Computed values

formula	space group	case	functional	calculated band gap energy at the crystal face [eV]
La3MoO7	P212121	(010) surface, ending in 2 O (out of 3 O) over half a plane of La2Mo2, O (out of 3 O), O, La4O6, O, 3 O and La2Mo2	r2SCAN+U	1.30
Ag2ZnZr2F14	C2/m	(100) surface, ending in AgF3 over Zr	r²SCAN	0.75
hexagonal sodium bismuthide	P63/mmc, no. 194	(0001)-oriented surface, Na termination above NaBi	r2SCAN+rVV10	0.28
orthorhombic silicon diselenide	Ibam, no. 72	(100)-oriented surface, Se termination above Si	r2SCAN+rVV10	2.01